Simulation summary

Calculations on Al substituting for Si at the (211) twin boundary in C11b WSi2 (one solute atom per 0.85 nm²) with RPBE (remark: not checked against measurements) yield a Rice-Wang change in the work of separation per solute atom (negative if embrittling) (solute left where the cleavage finds it) of 0.67 eV.
With r²SCAN+rVV10, we obtain for the etch step *NH2 + *NH → *N + NH3(g) (NH3 forming from NH2 and a neighbouring NH; once the site has reacted with 3 HCl) on pristine AlN(101̄0) surface (0.93 nm² supercell) (remark: not checked against measurements; the initial surface may have a lower form) a reaction energy (to the separated products) of 4.49 eV and a reaction energy (to the adsorbed products, before desorption) of 2.84 eV.
Calculations on the reaction Si-O + H2O → Si-OH + H-O of one molecule with one Si-O bond in vitreous HfSiO₄ (single site picked for low TS energy, d(Si–O) = 1.59 Å, attacked Si coordination 4 O, leaving O coordination 1 Si + 1 Hf, ∠Si–O–Hf = 117°) with rev-vdW-DF2 on r²SCAN+rVV10 geometries (remark: not checked against measurements; a learned potential made the glass; other bonds change too; the search is unsure in glasses with a metal) yield an energy of the molecule beside the bond before it reacts (relative to the free gas and the empty glass) of -1.55 eV.
Calculations on the reaction PH2(tBu) → PH(tBu)* + H* (PH2(tBu) = (tert-butyl)phosphine) on OH-terminated amorphous HfO₂ (6.7 OH nm⁻²) (1.19 nm² slab cell, gas phase at 10 Pa) with transition-state theory on rev-vdW-DF2//r²SCAN+rVV10 (remark: this method missed its lab check on sticking probabilities; from a constrained structure, not a true saddle; one patch of a glass that a learned potential made; other bonds change too; the product can fall back, so it assumes a further step that takes 1 s; with estimated vibrations) yield a log10 of the net rate per site in s⁻¹, ignoring competing reactions (150 °C) of -24.8, a log10 of the net rate per site in s⁻¹, ignoring competing reactions (250 °C) of -22.7, a log10 of the net rate per site in s⁻¹, ignoring competing reactions (350 °C) of -21.3 and a log10 of the net rate per site in s⁻¹, ignoring competing reactions (450 °C) of -20.2.
Calculations on the gas-phase reaction BiH2(OSiMe3) → BiH2 + OSiMe3 with PBE0-D3(BJ) yield a Bi-O distance to the leaving ligand in the reactant of 2.057 Å, a total Wiberg-Mayer bond order to the leaving ligand of 0.74, a relaxed force constant of the bond that breaks of 276 N/m, a Bader charge on the leaving ligand in the reactant of -0.62 e and an electronic dissociation energy to unrelaxed fragments of 307 kJ/mol.
With RPBE, we obtain for copper at the coincidence-lattice interface between the (001) faces of Mo and TiN (one solute atom per 0.79 nm², with TiN strained -0.7% and -0.7% to fit a 8:9 surface-cell match at 45° rotation) (remark: the same calculation in r2SCAN missed its lab check; an idealized interface, with no sites tried inside the TiN) a Rice-Wang change in the work of separation per solute atom (negative if embrittling) (solute on the Mo fracture surface) of 0.55 eV.
With optB88-vdW//rev-vdW-DF2, we obtain for the reaction cyclo[CH(SiI3)CHCHCHCH]* → cyclo[CH(SiI2)CHCHCHCH]* + I* on Si-terminated hexagonal MoSi2(10-11) (remark: the same calculation in rev-vdW-DF2 missed its lab check) an activation barrier from the adsorbed reactant of 0.57 eV and an energy of the transition state relative to the gas-phase reactant of -1.13 eV.
Calculations on one NH3 molecule in amorphous hydrogenated silicon carbide (a-SiC:H) containing 42 at.% hydrogen (Si₄₀C₄₄H₆₀ model) (transition state with a closest contact of 1.65 Å between two H atoms, at the bottleneck of one cell, centered 1.63 Å from the nearest atom of the glass before insertion) with r²SCAN+rVV10 (remark: the glass is a bond-switching model; a lower path may be missing) yield a harmonic wavenumber of the guest with the glass held still (7th highest mode) of 420 cm-1, a harmonic wavenumber of the guest with the glass held still (8th highest mode) of 350 cm-1, a harmonic wavenumber of the guest with the glass held still (9th highest mode) of 290 cm-1, a harmonic wavenumber of the guest with the glass held still (10th highest mode) of 250 cm-1 and a harmonic wavenumber of the guest with the glass held still (11th highest mode) of 210 cm-1.
Calculations on a single Zn adatom on one layer of pseudomorphic Zn on Cu(100) with transition-state theory on PBEsol with r²SCAN+rVV10's prefactor (remark: not checked against measurements; the added element's arrangement is assumed) yield a rate per path of hopping in the easiest direction (25 °C) of 3.3e+08 s⁻¹, a rate per path of hopping in the easiest direction (100 °C) of 2.2e+09 s⁻¹, a rate per path of hopping in the easiest direction (250 °C) of 1.9e+10 s⁻¹ and a rate per path of hopping in the easiest direction (400 °C) of 6.2e+10 s⁻¹.
With transition-state theory on r²SCAN+rVV10, we obtain for bis(ethylcyclopentadienyl)ruthenium adsorbed on a full inhibitor layer of butanal (bound by butanal → C4H7O* + ½ H2; 5.9 per nm²) on Mo(110) (clean surface) (1.54 nm² slab cell, gas phase at 10 Pa) (remark: not checked against measurements; with estimated vibrations) a log10 of the equilibrium fractional coverage by the intact molecule, ignoring reactions (250 °C) of -9.3.
With DFT-PBEsol, we obtain for Sb5 cluster on freestanding monolayer MoS₂ with one in 16 top S atoms missing (non-reacted adsorption configuration) (remark: the same calculation in r2SCAN+rVV10 missed its lab check; only one of the forms has an atom in the vacancy; the flat form isn't level) an energy of the heaped or upright form less the flat-lying form of -2.95 eV.
Calculations on Hf₀.₅Zr₀.₅O₂ in the polar orthorhombic Pca2_1 structure with Al replacing 12.5% and Ti replacing 6.25% of the cations, charge-balanced by vacancies on 3.12% of the O sites (cell and ions relaxed to zero stress, single Hf₁₃Zr₁₃Al₄Ti₂O₆₂ SQS cell) with r²SCAN+rVV10 (remark: not checked against measurements; a more distorted form of the stress-free polar phase is lower) yield a lattice constant a of 5.244 Å, a lattice constant b of 4.972 Å and a lattice constant c of 5.059 Å.
Calculations on a sulfur-on-oxygen substitution in α-quartz silica (P3₂21) with DFT-HSE06 (remark: the host's gap may be too narrow) yield a transition level above valence band (+1/0) of 1.55 eV and a transition level below conduction band (+1/0) of 6.28 eV.
With r²SCAN on r²SCAN+rVV10 geometries, we obtain for Ge in place of Al at the 180° domain wall on (21-30) in wurtzite AlN (an IDB* with a kink every 2½ cells, whose step moves those kinks, charge +1, one defect per 82 Å² of wall) (remark: not checked against measurements; uncorrected for its images' field, which can attract the wall) a binding energy to the wall (positive if they attract) of 0.005 eV and a size of its energy difference between the two domains of 0.000 eV.
Calculations on the band of the antisymmetric C-H stretch of CH3 bonded to Si (6 modes per cell) at the reacting site after the step O-H* + SiMe3(NMe2) → O-SiMe3* + HNMe2 on In₂O₃(111) (bixbyite, hydroxylated, 3.4 bridging OH/nm²) (1.8 nm² surface cell) with DFT-PBEsol (remark: the product may have lower forms) yield a mean length of the stretching bonds of 1.105 Å.
Calculations on an O atom (bonded to N) of intact adsorbed NO on (2×2) phase of fcc-site O on Ir(111) at 1/4 ML coverage (surface coverage 0.98 nm⁻²) with RPBE ΔSCF on r²SCAN+rVV10 geometries (remark: not checked against measurements) yield a core-level O 1s binding-energy shift (relative to O bonded to 2 H in gaseous H2O, after adding the adsorbate-free surface's work function) of -1.69 eV.
With r²SCAN-D4//ωB97X-D3(BJ), we obtain for e + Mo(C₆H₆)(CO)₂ → CO + Mo(C₆H₆)(CO)+ + 2e (dissociative ionization, gas phase) (remark: not checked against measurements) a thermochemical threshold energy at 0 K of 8.84 eV.
With HSE06 on r²SCAN geometries, we obtain for an O atom (bonded to 2 Ga and 1 Zn; 3.70 Å from the defect) at interstitial H (charge +1; as a hydroxyl; nearest metals Ga at 2.4 Å, In at 2.6 Å, Zn at 2.7 Å, Zn at 2.7 Å and Ga at 2.9 Å) in InGaZnO₄ (amorphous, quench rate = 3 K/ps) (remark: such values missed their lab check; a learned potential made the glass) a quadrupole coupling C_Q of ¹⁷O of 6.18 MHz.
With HSE06-D3(BJ)//r²SCAN+rVV10 with a CCSD(T) cluster correction, we obtain for the etch step H2O2(g) → H2O (near the surface, with no covalent bond to it) + O (on the site's own Si and its neighbour Si), with the surface's Si-Si parted (the first reaction of H2O2 near the Si-Si back bond of (*O)(*Si)(*SiH)SiH; O inserted in one of its back bonds) on Si(100)(2×1)-H, one H atop each dimer atom (1.18 nm² supercell) (remark: not checked against measurements) an adsorption energy before reaction (negative if bound) of -0.32 eV and a reaction energy (from the separated reactants to the product) of -5.97 eV.
With DFT (LDA), we obtain for polar orthorhombic (Pca21) HfO2 with Ce on 6.25% of the cation sites ((001) film at 0% biaxial strain, one quasi-random Hf30Ce2O64 cell, single domain, axis 1 the long one and 3 along the polarization as counted from fluorite) (remark: not checked against measurements) an elastic constant C11 of 414 GPa, an elastic constant C22 of 410 GPa, an elastic constant C33 of 394 GPa, an elastic constant C23 of 143 GPa, an elastic constant C13 of 136 GPa and an elastic constant C12 of 171 GPa.
With HSE06-D3//r²SCAN+rVV10, we obtain for ClF₃ adsorbed at the bare (100) facet of MgO (molecularly adsorbed at 0.71 per nm²) (remark: not checked against measurements; at best metastable, as a reacted form is lower in r2SCAN+rVV10) an adsorption energy (negative if bound) of -1.62 eV.
With r²SCAN+rVV10//rev-vdW-DF2, we obtain for the reaction star-C4* → CCC* + C* on Ni/Si-terminated NiSi(111) (star-C4: three bare carbon atoms around a fourth) (remark: not checked against measurements; the surface itself rearranges) a reaction energy (each species adsorbed separately) of -1.11 eV.
With PBEsol on r²SCAN+rVV10 geometries, we obtain for a freestanding (111)-oriented ZrO₂ thin film 10 cation layers thick, cut from the ferroelectric orthorhombic Pca2_1 phase (spontaneous polarization along c, positive termination takes up 1 OH⁻ and negative termination 1 H⁺, both per 46 Å²) (remark: not checked against measurements) a surface energy (mean of both faces, relative to the crystal and free H2O at 0 K) of 0.93 J/m², an energy relative to the bulk monoclinic (P21/c) phase and free H2O at 0 K of 185.1 meV per cation, an energy of the crystal that it was cut from relative to the bulk monoclinic (P21/c) phase of 52.3 meV per cation and an energy change from the bare film (per pair of charges put on the faces, taking up H2O, negative if favorable) of -2.895 eV.
Calculations on an O vacancy in a stack of monoclinic HfO2(010) between TiN(001) electrodes with 3.7 more O per nm² (7.0 Å from the electrode's outer plane at interface 2, in the monoclinic HfO2, at a site bonded to 4 Hf, 9.4×10¹³ per cm²) with LAK (remark: one site in one model; the defect moves or rebonds away from this site; includes another atom's leaving its site; only metastable here) yield a number of Bader electrons that the electrode gains from the defect of 1.13.
Calculations on TiF₄(OH₂) → TiF₄ + H₂O (gas phase) with ωB97M-V//ωB97X-D3(BJ) (remark: not checked against measurements) yield a bond dissociation energy at 0 K of 0.48 eV.
With HSE06 on r²SCAN geometries, we obtain for an O atom (neighbours Ga at 1.87 Å (which has 4 O), Zn at 1.92 Å (3 O), Zn at 2.03 Å (4 O), In at 2.52 Å (6 O); 3.32 Å from the defect) at an O vacancy (charge +1; the missing O was bonded to 2 In and 2 Zn; nearest metals Zn at 1.7 Å, In at 2.3 Å, In at 2.8 Å, Zn at 3.1 Å and Ga at 3.1 Å) in In-Ga-Zn oxide (amorphous, 1:1:2 metal atomic ratio) (remark: a learned potential made the glass; it may ionize in a larger cell; this form is never the stable one in HSE06) a net s spin on the atom (in its PAW sphere) of 0.012 electrons and a net p spin on the atom (in its PAW sphere) of 0.076 electrons.
Calculations on gaseous Nb(NMe2)4⁻ (singlet, anion of: tetrakis(dimethylamido)niobium) with PBE0-D3(BJ)//ωB97X-D3(BJ) (remark: a ground state's spin is unsure; the ion is at best metastable) yield an electronic energy of the triplet relative to the singlet of 0.05 eV.
Calculations on the reaction Co(acac)3(g) + 2 SiH2I2(g) → CoSi2(s) + 2 CH3CCH(g) + 3 CH2CO(g) + 3 CO(g) + 7/2 H2(g) + 4 HI(g) (acac: acetylacetonate) with rev-vdW-DF2 (remark: this method missed its lab check, putting depositions too far uphill) yield an electronic reaction energy of 14.42 eV, a reaction free energy with each gas at 1 bar (200 °C) of 3.80 eV, a reaction free energy with each gas at 1 bar (300 °C) of 1.92 eV and a reaction free energy with each gas at 1 bar (400 °C) of 0.05 eV.
With DFT-HSE06, we obtain for a tungsten-on-gallium substitution in zinc-blende gallium phosphide (remark: spin-orbit coupling matters here, and is left out; less sure for a partly filled d or f shell) a transition level above valence band (+1/0) of 1.03 eV, a transition level below conduction band (+1/0) of 1.23 eV, a transition level above valence band (0/-1) of 1.52 eV and a transition level below conduction band (0/-1) of 0.74 eV.
With DFT-PBEsol, we obtain for C on O's site in a stack of amorphous HfO2 and amorphous SiO2 between TiN(001) electrodes with 1.7 more O per nm² (site 2.1 Å from the electrode's outer plane (interface 1, amorphous HfO₂), 2 Hf + 1 Ti neighbours, 8.6×10¹³ /cm²) (remark: one site in one model; includes a wider rearrangement of the stack; only its sign was checked against measurements) a shift of the electron barrier (positive if the effective work function rises) of -0.01 eV.
With r²SCAN with half a core hole, we obtain for an O atom (neighbours Ga at 1.84 Å (which has 4 O), In at 2.20 Å (6 O), In at 2.32 Å (6 O), In at 2.40 Å (5 O)) in In-Ga-Zn oxide (amorphous, 2:2:1 metal atomic ratio) (defect-free quenched configuration #3, spectral broadening 1 eV, measured ZnO peak used as the energy calibration standard) (remark: not checked against measurements; a learned potential made the glass) a peak cross-section of the O K-edge absorption (1st of 3 peaks) of 1.11 Mb, a peak cross-section of the O K-edge absorption (2nd of 3 peaks) of 1.32 Mb and a peak cross-section of the O K-edge absorption (3rd of 3 peaks) of 0.38 Mb.
With HSE06 on r²SCAN geometries, we obtain for a Ga atom (bonded to 4 O; 3.56 Å from the defect) at an O vacancy holding one H (charge -1; as H on metal; the missing O was bonded to 3 In and 1 Ga; nearest metals Ga at 1.7 Å, In at 1.8 Å, In at 2.5 Å, Ga at 3.6 Å and Ga at 3.7 Å) in non-crystalline In-Ga oxide of metal composition In:Ga = 1:1 (remark: such values missed their lab check; a learned potential made the glass; metals trap two of the electrons, and in HSE06 such forms are almost never as stable as charge +1) a quadrupole coupling C_Q of ⁷¹Ga of 10.8 MHz.